H$_{2}$O$_{2}$* dissociation to 2 OH* on the Mo(110) surface covered with 2.7 CH$_{2}$CHCH$_{2}$ per nm², in-plane cell area 1.12 nm²; rev-vdW-DF2 (remark: this method missed its lab check on clean surfaces' barriers; no saddle, as the path falls straight to the products; a reactant or product has no intact minimum); energy of the proposed path's top above the separately adsorbed products: 5.14 eV; energy of the proposed path's top relative to the gas-phase reactant: -0.73 eV
SiH$_{3}$CH$_{3}$* dissociation to SiH$_{2}$CH$_{3}$* + H* on the (112) face of Si-terminated tetragonal MoSi$_{2}$ carrying 6.5 CH$_{3}$ per nm², in-plane cell area 1.24 nm²; rev-vdW-DF2 (remark: this method missed its lab check on clean surfaces' barriers; the surface itself rearranges; an adsorbed state may be short-lived; the layer has a lower arrangement that the search missed; the barrier may be far too high, as the path may not begin at the reactant's lowest pose; counts from the reactant's rearranged layer; the top may be too high, as its layer is in a higher form than the reactant's; may include a further rebuilding of the surface; the barrier may be far too high, as the top wasn't joined to the reactant; no saddle, as the path falls straight to the products); energy of the proposed path's top above the separately adsorbed products: 1.10 eV